Simulation summary

- bare Cu(111) as against amorphous SiO$_{2}$ with 4.1 × 10¹⁴ OH/cm², initial uptake of tetrakis(tert-butoxo)hafnium after the inhibitor (dimethylamino)trimethylsilane (100 Pa; a layer with a one-molecule gap in each cell wherever it stays), at 10 Pa precursor: transition-state theory on r2SCAN+rVV10 (no better than guessing on published processes) (remark: this method missed its lab check on sticking probabilities; first steps on ideal surfaces, not a film's selectivity; one patch of a glass that a learned potential made; the slab has a lower form; this approach missed its lab check on selectivity; uptake on SiO2 may be too high) log10 of the Cu(111)/SiO$_{2}$ uptake rate ratio at 150 °C 6.8, log10 of the Cu(111)/SiO$_{2}$ uptake rate ratio at 250 °C 6.5